Computed values

- SiHOC(CH3)(CHC(CH3)(O))(ads) → SiOC(CH3)(CHC(CH3)(O))(ads) + H(ads) on Ru(0001): r2SCAN+rVV10//rev-vdW-DF2 (remark: not checked against measurements) reaction energy E_rxn, non-interacting separate adsorbates -0.18 eV
- decomposition of adsorbed CH3OH to adsorbed CH3 and adsorbed OH on Mo(110) with 7.1 preadsorbed F atoms per nm², surface cell area 1.12 nm²: r2SCAN+rVV10//rev-vdW-DF2 (remark: not checked against measurements; the layer rearranges into a higher form than its reference, and a lower one may exist) reaction energy E_rxn, non-interacting separate adsorbates -1.60 eV
- clean copper (111) surface, reaction [C2H3O2]* + HfCp2Cl2 → Cl* + [C2H3O2]Hf(C5H5)2Cl* (HfCp2Cl2 = dichlorobis(cyclopentadienyl)hafnium) at a full inhibitor layer of acetic acid (bound by AcOH → C2H3O2* + ½ H2; 6.7 per nm²), 1.48 nm² supercell: rev-vdW-DF2//r2SCAN+rVV10 (remark: not checked against measurements; a surface atom is drawn up, over an unknown barrier) energy of the adsorbed products relative to the separated reactants 0.71 eV
- SiHCl* -> SiH* + Cl* on δ-Ni2Si(100) with Ni termination, in the b < a < c setting: rev-vdW-DF2 (remark: not checked against measurements) reaction energy E_rxn, non-interacting separate adsorbates -0.07 eV
- carbon-depositing step CCCC* → CCC* + C* on mixed cobalt/silicon-terminated CoSi(100): r2SCAN+rVV10//rev-vdW-DF2 (remark: not checked against measurements; the surface itself rearranges; the slab's lower magnetic state isn't used) reaction energy E_rxn, non-interacting separate adsorbates 0.21 eV
- bare α-Al2O3(0001), etch step *AlCl2 + HCl(g) → *AlCl2-Cl + H (on 1 O) (HCl splitting its H-Cl bond; once the site has reacted with 2 HCl), 1.37 nm² cell: r2SCAN+rVV10 (remark: not checked against measurements; other bonds change too) energy of the product relative to the separated reactants -2.64 eV
- dried a-SiO2 with strained, exposed Si sites and 1.4 free OH/nm², reaction O-H* + RuO4 → O-RuO3(OH)*, 1.45 nm² supercell: HSE06-D3(BJ)//r2SCAN+rVV10 (remark: not checked against measurements; its electronic state is in doubt; one patch of a glass that a learned potential made; the slab has a lower form) energy of the adsorbed products relative to the separated reactants 0.51 eV
- AlN(0001), with NH2 on three in four of the top Al atoms and NH3 on the rest, carrying the product of N-H* + Ru(EtCp)2 → N-Ru(EtCp)* + EtCpH, reaction Ru(EtCp)* + H2 → RuH* + EtCpH, 1.00 nm² supercell: HSE06-D3(BJ)//r2SCAN+rVV10 (remark: not checked against measurements; a structure isn't fully relaxed; the polar slab has an unscreened field; the precursor's own reaction is doubtful; the reference surface relaxed to a lower form) overall reaction energy, separated reactants to separated products 3.14 eV, ΔE_des (gaseous product) 2.16 eV
- dissociation of adsorbed Ta(CO) into adsorbed Ta and adsorbed CO on the Al-terminated Al3Ta(110) surface: rev-vdW-DF2 (remark: this method puts whole depositions too far uphill) reaction energy E_rxn, non-interacting separate adsorbates 1.26 eV
- bare W(110), reaction SiH2I2 → SiH2I* + I* at a full inhibitor layer of butanethiol (bound by BuSH → C4H9* + S* + ½ H2; 2.7 per nm²), 1.48 nm² cell: rev-vdW-DF2//r2SCAN+rVV10 (remark: not checked against measurements; other bonds change too; the inhibitors move aside, over an unknown barrier) energy of the adsorbed products relative to the separated reactants -2.94 eV
- the reaction CH3NH* → CH3N* + H* on Si-terminated C54-TiSi2(111): r2SCAN+rVV10//rev-vdW-DF2 (remark: not checked against measurements) reaction energy E_rxn, non-interacting separate adsorbates 0.01 eV
- NH2/NH-terminated amorphous Si3N4 (4.3 NH2/nm², 4.3 NH/nm²), reaction N-H* + Ru(EtCp)2 → N-Ru(EtCp)* + EtCpH (Ru(EtCp)2 = bis(ethylcyclopentadienyl)ruthenium) at a full inhibitor layer of dichlorodimethylsilane (bound by SiMe2Cl2 + H* → SiC2H6Cl* + HCl; 2.6 per nm²), 1.16 nm² supercell: HSE06-D3(BJ)//r2SCAN+rVV10 (remark: not checked against measurements; its edge-sharing tetrahedra may be unusually reactive; one patch of a glass that a learned potential made; the slab has a lower form) energy of the adsorbed products relative to the separated reactants 3.17 eV
- clean 2×1-reconstructed Si(001) surface containing rebonded SB steps, reaction Si3H8(g) → SiH(SiH3)2* + H* (dissociative adsorption) at two neighbouring rebonded atoms at a step's foot (bare Si and bare Si), 4.73 nm² surface cell: r2SCAN+rVV10 (remark: not checked against measurements; a structure isn't fully relaxed; other bonds change too; the steps were kept buckled, though a level form with spins is lower in some methods) E(product) − E(separated reactants) -2.87 eV
- H-terminated Si(001)-(2×1) with one subsurface Ge atom directly below the reaction site, reaction SiH2(g) + H* → SiH3* (insertion in a surface bond) at a surface Si atom, 2.36 nm² surface cell: ωB97M-V//r2SCAN+rVV10 (remark: not checked against measurements; a structure isn't fully relaxed) E(product) − E(separated reactants) -2.67 eV
- amorphous HfO2 surface bearing 6.7 OH groups per nm², reaction O-H* + HfCl4 → O-HfCl3* + HCl at a full inhibitor layer of butylamine (bound by BuNH2 + OH* → C4H10N* + H2O; 4.2 per nm²), 1.19 nm² supercell: HSE06-D3(BJ)//r2SCAN+rVV10 (remark: not checked against measurements; one patch of a glass that a learned potential made) overall reaction energy, separated reactants to separated products -0.71 eV
- the reaction AlH2I* → AlHI* + H* on Al-terminated Al3Ti(110): r2SCAN+rVV10//rev-vdW-DF2 (remark: this method puts whole depositions too far uphill) reaction energy E_rxn, non-interacting separate adsorbates 0.05 eV